Q: What does PBEsol give for a neutral Pb-on-Se antisite (next to 3 Ba, 2 Pb and 1 Sr) in Ba2SrPbSe4 [P2/m] (32-atom cell)?
A: The total magnetic moment per cell is 2 Bohr magnetons and the maximum atom-resolved spin moment is 0.641 Bohr magnetons.

Q: What does r²SCAN+D3(BJ) give for a N atom occupying an O lattice site (site 1 of 4) in VHfO4 [C2/m] (1-in-24 replacement)?
A: The total magnetic moment per cell is 5 Bohr magnetons and the maximum atom-resolved spin moment is 0.794 Bohr magnetons.